Computed values

crystal  space group  theory  result
PtGe2  Pnnm  DFT (r2SCAN)  Pt 5d projected DOS at the Fermi level (states/eV per Pt atom) 0.22; Ge 4s projected DOS at the Fermi level (states/eV per Ge atom) 0.033; Ge 4p projected DOS at the Fermi level (states/eV per Ge atom) 0.34
Ga2Se3  I41md  r²SCAN+rVV10  ⟨V_Bader⟩(Ga) 14.6 Å3; ⟨V_Bader⟩(Se) 35.9 Å3